Computed values

Compound & Symmetry & Method & Remark & Result \\
\hline
Cs$_2$Cu$_2$HgCl$_6$ & C2/m & r2SCAN+rVV10 & - & energy separation ΔE to the next valence band 0.06 eV \\
C$_{12}$H$_8$Br$_2$O & Ccc2 & r2SCAN+rVV10 & - & average atomic basin volume of carbon from Bader analysis 10.5 Å^3; average atomic basin volume of hydrogen from Bader analysis 6.2 Å^3; average atomic basin volume of oxygen from Bader analysis 14.9 Å^3; average atomic basin volume of bromine from Bader analysis 39.6 Å^3 \\
Hf$_2$TaTe$_6$ & C2/m & r2SCAN+rVV10 & - & V/N 30.1 A^3/atom \\
NbCr$_2$P & Cmcm & r²SCAN & - & average atomic basin volume of niobium from Bader analysis 15.1 Å^3; average atomic basin volume of chromium from Bader analysis 11.9 Å^3; average atomic basin volume of phosphorus from Bader analysis 16.6 Å^3 \\
LiAg2NpSe4 & P2/m & r²SCAN & - & computed energy gap including spin-orbit interaction 0.00 eV \\
LaMg3Sn2 & C2/m & r²SCAN & - & D(E$_F$) with spin-orbit interaction 0.46 per eV per atom \\
Y3Sc & P63/mmc & r²SCAN & - & interband ε$_2$ at 0.5 eV 24; interband ε$_2$ at 0.75 eV 30; interband ε$_2$ at 1 eV 29; interband ε$_2$ at 1.25 eV 24; interband ε$_2$ at 1.5 eV 20; interband ε$_2$ at 2 eV 20 \\
Pb$_4$As$_2$S$_6$ICl & Pmn2$_1$ & r2SCAN+rVV10 & - & Cl quadrupolar coupling magnitude 11.7 MHz; highest pure quadrupole resonance frequency of chlorine 5.89 MHz \\
W$_2$FeRh$_9$ & P4/mmm & r²SCAN & - & W 5d projected DOS at the Fermi level (states/eV per W atom) 0.35; Fe 3d projected DOS at the Fermi level (states/eV per Fe atom) 0.42; Rh 4d projected DOS at the Fermi level (states/eV per Rh atom) 0.53 \\
Co$_2$MoGa & Fm-3m & r²SCAN & - & average Bader charge of Co -0.32 e; average Bader charge of Mo 0.50 e; average Bader charge of Ga 0.14 e \\
Rh$_5$AgZn$_6$ & Immm & r²SCAN & metallic, and in good metals electrons carry most of the heat & Pugh's ductility index (B/G) 2.43; longitudinal elastic wave velocity (v$_l$) 5.18 km/s; shear-wave speed c$_s$ 2.67 km/s; Debye sound velocity v$_D$ 2.99 km/s; characteristic Debye temperature Θ 373 K; theoretical minimum κ$_L$ 1.0 W/mK \\
Li$_2$SnSe$_3$·7H$_2$O & P-1 & r2SCAN+rVV10 & - & energy separation ΔE to the next valence band 0.06 eV \\
C6H20N4Si & P-1 & r2SCAN+rVV10 & - & effective hole mass along a direction 4 degrees from the crystallographic b axis 1.7 m_e; hole eff. mass (17° from [101]) 3.4 m_e; hole eff. mass (21° from [10−1]) 32 m_e \\
NdPtSb & P6$_3$mc & r²SCAN & - & bulk modulus B 96 GPa \\
BaAgAuS2 & Cmme & r2SCAN shifted to the HSE06 gap & - & refractive index in the long-wavelength limit 2.69; electronic dielectric constant 7.22; refractive index at 589 nm 2.97; long-wavelength birefringence 0.212; birefringence Δn at 589 nm 0.359; threshold energy for direct absorption of 1 per micrometer 2.29 eV \\
HfPd$_8$Sb$_2$ & Immm & r²SCAN & - & optical absorption per unit volume of a small spherical particle in water between 400 and 700 nm 15 μm²/μm³; optical absorption per unit volume of a small spherical particle in water between 700 and 1350 nm 4.6 μm²/μm³ \\
Y2Rh4Sn3 & Cmce & r²SCAN & - & colour parameter L* 78; a* value -2; CIE b* 5; CIELAB chroma C* 5 \\
Ag₂SnSbS₄ & Pmn2₁ & r2SCAN+rVV10 & - & DOS at the Fermi level 0.43 per eV per atom \\
ditin trioxide (Sn$_2$O$_3$) & C2/m & r2SCAN+rVV10 & - & effective mass of electrons 0.37 m_e \\
ordered Ba$_{0.5}$Sr$_{0.5}$O & P4/mmm & r²SCAN & - & first-order pressure coefficient of the electronic gap -39.2 meV/GPa; computed volume deformation potential of the band gap a$_V$ 3.25 eV; computed dE_g^dir/d ln V 3.27 eV; bulk modulus of elasticity 82.9 GPa \\
TiNi$_3$Ga$_2$ & P-3m1 & r²SCAN & - & n(Ga 4p) per atom summed over filled states 2.6; occupied Ga 4p band center relative to the Fermi level -4.13 eV \\
WFeNi$_{14}$ & P4/mmm & r²SCAN & - & resistivity × MFP, worst axis 17.2 ×10⁻¹⁶ Ω m²; transport spin polarization P$_t$ 27 % \\
In$_2$PoSe$_2$ & I4$_1$md & r2SCAN shifted to the HSE06 gap with spin–orbit coupling & - & index of refraction at 589 nm for light polarized perpendicular to the c-axis 3.05; refractive index n$_c$ at 589 nm 3.10 \\
Li$_4$CoSiO$_6$ & C2 & r2SCAN+U shifted to the HSE06 gap & - & refractive index in the long-wavelength limit 2.14; electronic dielectric constant 4.58; refractive index at 589 nm 2.28; long-wavelength birefringence 0.262; birefringence Δn at 589 nm 0.345; Abbe number 9.7 \\